Computed values

We ran PBEsol on randomly placed Si atoms on Ta sites in Ta2Si (I4/mcm) (6.2 per 100 lattice sites, or 9% of the Ta sites) and found that its minimum interatomic distance r_min for Si-Si pairs is 2.37 Å, its closest Si···Ta contact is 2.51 Å and its minimum interatomic distance r_min for Ta-Ta pairs is 2.75 Å.

When a pair of identically oriented InSe monolayers stacked as AbbA BccB (at 1 GPa vertical pressure, sites listed from the bottom up, capitals for anions) is calculated with rev-vdW-DF2 with spin-orbit coupling (remark: not checked against measurements), the E_VBM − E_vac (top-side vacuum, k at 0.19 of Γ→K) is -5.754 eV, the proportion of the valence-band-edge state localised in layer 1 from the bottom is 50 %, the proportion of the valence-band-edge state localised in layer 2 from the bottom is 50 %, the conduction band edge at Γ with respect to the vacuum level above the slab is -4.886 eV, the projected weight of the lowest-energy conduction band state on layer 1 from the bottom is 47 % and the projected weight of the lowest-energy conduction band state on layer 2 from the bottom is 53 %.

We ran rev-vdW-DF2 on the dissociation of adsorbed CH₂CC into adsorbed CH₂ and C2 on Si-terminated hexagonal MoSi₂(10-11) (remark: the surface itself rearranges; the barrier may be too low, as DFT didn't follow the whole path) and found that its transition-state C–C bond length for the bond being broken is 2.15 Å, its transition-state imaginary-mode wavenumber with immobile slab atoms, sign dropped is 106 1/cm, its net Bader charge of the adsorbate at the transition state is -2.71 e and its zero-point energy contribution to the forward activation barrier is -0.09 eV.

We ran r2SCAN+rVV10 on free-standing HfO₂(111) (cubic P-43m parent phase, thickness of 5 cation layers) (pristine surface, fixed symmetry) (remark: not checked against measurements) and found that its relative energy of the parent bulk polymorph, referenced to bulk monoclinic P21/c is 152.1 meV per cation.